Calculated properties

YZrN2 (P4/mmm, No. 123) was studied in PET-OMat-S (machine-learned potential) (remark: without LO-TO splitting), where its maximum zone-center phonon frequency (no LO-TO splitting) equals 508 1/cm.
Zr2Ru3PdSi3 (Amm2, No. 38) was studied in DFT-PBEsol (remark: without LO-TO splitting), where its maximum zone-center phonon frequency (no LO-TO splitting) equals 407 1/cm.
Within SevenNet-l3i5 (machine-learned potential), SrCuMnSe3 (P21/m, No. 11) (remark: without LO-TO splitting) is found to have a maximum zone-center phonon frequency (no LO-TO splitting) of 213 1/cm.
Within DFT-PBEsol, Cs2FeF6 (P-3m1, No. 164) (remark: without LO-TO splitting) is found to have a maximum zone-center phonon frequency (no LO-TO splitting) of 540 1/cm.
Within SevenNet-0 (machine-learned potential), SrSbO2Cl (P21/m) (remark: without LO-TO splitting) is found to have a maximum zone-center phonon frequency (no LO-TO splitting) of 594 1/cm.
Within PET-OMat-S (machine-learned potential), FeRhNi2 (I4/mmm) (remark: without LO-TO splitting) is found to have a maximum zone-center phonon frequency (no LO-TO splitting) of 249 1/cm.
Within MACE-MPA-0 (machine-learned potential), Nb4NiAs (P4/mcc) (remark: without LO-TO splitting) is found to have a maximum zone-center phonon frequency (no LO-TO splitting) of 231 1/cm.
Within PET-MAD-S 1.6 (machine-learned potential), Nb6PtGa (I4/mmm) (remark: without LO-TO splitting) is found to have a maximum zone-center phonon frequency (no LO-TO splitting) of 261 1/cm.
Mn2Fe5 (P-1, No. 2) was studied in PET-OMat-S (machine-learned potential) (remark: without LO-TO splitting), where its maximum zone-center phonon frequency (no LO-TO splitting) equals 314 1/cm.
HgTeCl (P-1, No. 2) was studied in PET-OMAD-S+D3(BJ) (machine-learned potential) (remark: without LO-TO splitting), where its maximum zone-center phonon frequency (no LO-TO splitting) equals 234 1/cm.
HfAuIn (P-6m2) was studied in DFT-PBEsol (remark: without LO-TO splitting), where its maximum zone-center phonon frequency (no LO-TO splitting) equals 191 1/cm.
Pt3Cu2In (Cmmm, No. 65) was studied in PET-OMat-S (machine-learned potential) (remark: without LO-TO splitting), where its maximum zone-center phonon frequency (no LO-TO splitting) equals 213 1/cm.
Within DFT-PBEsol, Fr2RbLuF6 (Fm-3m, No. 225) (remark: without LO-TO splitting) is found to have a maximum zone-center phonon frequency (no LO-TO splitting) of 489 1/cm.
SrNi2Ga2 (P4/nmm, No. 129) was studied in SevenNet-l3i5 (machine-learned potential) (remark: without LO-TO splitting), where its maximum zone-center phonon frequency (no LO-TO splitting) equals 212 1/cm.
Within MACE-MPA-0 (machine-learned potential), MgZn2P2 (P-3m1, No. 164) (remark: without LO-TO splitting) is found to have a maximum zone-center phonon frequency (no LO-TO splitting) of 279 1/cm.
Hf5C4N (C2/m, No. 12) was studied in PET-MAD-S 1.6 (machine-learned potential) (remark: without LO-TO splitting), where its maximum zone-center phonon frequency (no LO-TO splitting) equals 652 1/cm.
Mg2ZrRh (I4/mmm, No. 139) was studied in DFT-PBEsol (remark: without LO-TO splitting), where its maximum zone-center phonon frequency (no LO-TO splitting) equals 287 1/cm.
Within PET-MAD-S 1.6 (machine-learned potential), Rh7Pt2 (P-31m) (remark: without LO-TO splitting) is found to have a maximum zone-center phonon frequency (no LO-TO splitting) of 218 1/cm.
Within DFT-PBEsol, SrAgIn2 (R-3m, No. 166) (remark: without LO-TO splitting) is found to have a maximum zone-center phonon frequency (no LO-TO splitting) of 153 1/cm.
Within DFT-PBEsol, TiRuFeGe (F-43m, No. 216) (remark: without LO-TO splitting) is found to have a maximum zone-center phonon frequency (no LO-TO splitting) of 270 1/cm.
Within PET-OMat-S (machine-learned potential), Ta3VW2 (P4/mmm, No. 123) (remark: without LO-TO splitting) is found to have a maximum zone-center phonon frequency (no LO-TO splitting) of 223 1/cm.
TiAl12 (Im-3) was studied in DFT-PBEsol (remark: without LO-TO splitting), where its maximum zone-center phonon frequency (no LO-TO splitting) equals 323 1/cm.
IrRhZn4Si2 (P-6m2) was studied in DFT-PBEsol (remark: without LO-TO splitting), where its maximum zone-center phonon frequency (no LO-TO splitting) equals 412 1/cm.
Within PET-OMat-S (machine-learned potential), MgCrF6 (P312, No. 149) (remark: without LO-TO splitting) is found to have a maximum zone-center phonon frequency (no LO-TO splitting) of 592 1/cm.